formula  symmetry  theory  mean distance from the Ti site to its 4 nearest neighbours [Å]
Ti2GeO6  C2  GGA-PBE  1.821